Compound & Symmetry & Functional & Volume per atom [A^3/atom] \\
\hline
Fe$_6$InSb & P4/mmm & PET-OMat-S (machine-learned potential) & 13.7 \\